Within rSCAN, half-Heusler TaIrGe is found to have a V/N of 17.8 A^3/atom.

Ti2Ta2Ru (space group #139) was studied in r2SCAN, where its V/N equals 16.4 A^3/atom.